Computed values

With revTPSS, we obtain for Pd2YBaP2 (P-3m1) a density of electronic states g(E) within roughly 0.2 eV on either side of the Fermi level of 0.236 states/eV per atom.

Calculations on Al3Ni5 (Im-3m) with LDA yield a density of electronic states g(E) within roughly 0.2 eV on either side of the Fermi level of 0.546 states/eV per atom.

Calculations on RuCrZrV (P4mm) (on the lattice of TaZrCrRu) with LAK (remark: doubtful) yield a density of electronic states g(E) within roughly 0.2 eV on either side of the Fermi level of 0.807 states/eV per atom, an average vF of 2.571 10⁵ m/s, a spin polarization near the Fermi level of -76.01 % and a largest atomic spin magnetic moment of 2.528 Bohr magnetons.

With PBEsol+D3(BJ), we obtain for Ca3Sr2Rb (P4/mmm) (on the lattice of BaSr2Ca3) a density of electronic states g(E) within roughly 0.2 eV on either side of the Fermi level of 1.126 states/eV per atom.

Calculations on CdPdRhSc (F-43m) with r2SCAN yield a density of electronic states g(E) within roughly 0.2 eV on either side of the Fermi level of 0.523 states/eV per atom and an average vF of 4.068 10⁵ m/s.

Calculations on RuTiCN (P-3m1) with HSE12 yield a density of electronic states g(E) within roughly 0.2 eV on either side of the Fermi level of 0.420 states/eV per atom.

Calculations on Zr2CN (Pnnm) with LDA yield a density of electronic states g(E) within roughly 0.2 eV on either side of the Fermi level of 0.376 states/eV per atom.

Calculations on Cu2AuPd (R3m) with r2SCAN+rVV10 yield a density of electronic states g(E) within roughly 0.2 eV on either side of the Fermi level of 0.366 states/eV per atom and an average vF of 8.002 10⁵ m/s.

Calculations on SnIrSe4 (C2/m) (-0.8% biaxial strain in the (100) plane) with r2SCAN+D3(BJ) yield a density of electronic states g(E) within roughly 0.2 eV on either side of the Fermi level of 0.629 states/eV per atom, a strain energy of 1.556 meV/atom and an average in-plane stress (σxx + σyy)/2 (tensile > 0) of -1.289 GPa.

Calculations on AlGa3AsSb3 (P3m1) with r2SCAN yield a density of electronic states g(E) within roughly 0.2 eV on either side of the Fermi level of 0.027 states/eV per atom.

Calculations on Au3Mg2Sb (P-3m1) (on the lattice of Mg2Ir3Sb) with optPBE-vdW yield a density of electronic states g(E) within roughly 0.2 eV on either side of the Fermi level of 0.289 states/eV per atom.

Calculations on corundum-type vanadium trioxide with rVV10 yield a density of electronic states g(E) within roughly 0.2 eV on either side of the Fermi level of 0.678 states/eV per atom, a spin polarization near the Fermi level of 54.89 % and a largest atomic spin magnetic moment of 1.149 Bohr magnetons. In experiments on it, the ordered moment is 1.2 μB (for V).